| compound | space group | system | functional | result |
|---|---|---|---|---|
| Al4CoRh (11-20) surface | R-3m, #166 | 6.1 Å slab | DFT (PBE) | mean distance to the nearest neighbour 2.419 Å; distance between the film's outermost nuclei 4.208 Å; shortest distance between two atoms 2.384 Å |
| 4Hb-TaSe2 | P63/mmc | sheet, 2 layers | PBE+D3(BJ) | mean distance to the nearest neighbour 2.596 Å; height between the outermost atoms 9.491 Å; mean spacing of the layers 6.139 Å |